* clean (100) surface of MgO, surface Mg atom (bonded to 5 O, and to N of the adsorbate; 0.2 Å above the adsorbate-free surface's top heavy atom; one of 3 alike) beside intact adsorbed Ti(NMe2)4, coverage 0.71 per nm²: PBEsol ΔSCF on r2SCAN+rVV10 geometries (remark: its lab check passed, but had no case like this; its calibration, in a metal, may not carry over) Mg 2p3/2 binding energy (referenced to the vacuum level of the adsorbate-free surface, calibrated to one measured line) 53.35 eV
* the gas-phase dissociative electron attachment e⁻ + FeCl(CO)4 → FeCl(CO)3⁻ + CO: ωB97M-V//ωB97X-D3(BJ) (remark: not checked against measurements; the double hybrid and the other functionals disagree) 0 K thermochemical limit for the reaction -1.64 eV
* SiF3I adsorbed on Co/Si-terminated CoSi(100): rev-vdW-DF2 ΔE_ZPE,ads 0.01 eV, total net Bader charge summed over the adsorbate atoms 0.03 e, work function change upon adsorption at one adsorbate per 1.17 nm² -0.22 eV, top harmonic vibrational frequency of the adsorbed species 946 cm-1
* B2 HfRh, r2SCAN structure: LAK + Boltzmann transport with a constant mean free path (remark: the same calculation in r2SCAN missed its lab check; the lattice has imaginary phonons at 295 K in one or more functionals) apparent carrier conc. n_Hall at 295 K (from magnitude of avg. R_H) 8.61 ×10²² cm⁻³, Hall mobility at 295 K normalized to a 1 nm mean free path 1.16 cm²/Vs
* initially bare ZrO2(-111) (monoclinic phase), 0.8 O/nm² exchanged, 2 Cl in for every O out, reaction O(surface) + Cl2(g) → 2 Cl(surface) + 1/2 O2(g), 1.33 nm² cell: rev-vdW-DF2//r2SCAN+rVV10 (remark: not checked against measurements) mean differential reaction energy over the range from zero to this coverage -1.42 eV
* the reaction Al(C2H5)3I* → Al(C2H5)3* + I* on Al-terminated γ-TiAl(110): harmonic transition-state theory on optB88-vdW//rev-vdW-DF2 (remark: the same calculation in rev-vdW-DF2 missed its lab check on barriers; only an estimate, as no saddle converged; further bonds break past the saddle) log10 of the rate constant of the forward reaction in s⁻¹ at 200 °C 9.2, log10 of the rate constant of the forward reaction in s⁻¹ at 300 °C 9.9, log10 of the rate constant of the forward reaction in s⁻¹ at 400 °C 10.3, base-10 logarithm of the per-site reverse rate constant in s⁻¹ at 300 °C and unit coverages 10.4
* dissociative electron attachment to gas-phase GaFI2 yielding GaI2⁻ + F: PBE0-D3(BJ)//ωB97X-D3(BJ) (remark: not checked against measurements) 0 K thermochemical limit for the reaction 1.79 eV
* (CH3)3CNH2 on (110)-oriented tetragonal MoSi2 with a mixed Mo/Si terminating layer: RPBE//rev-vdW-DF2 (remark: the same calculation in rev-vdW-DF2 missed its lab check) adsorption energy (negative values indicate binding) -0.41 eV, formation energy relative to CH4(g), NH3(g) and H2(g) 2.92 eV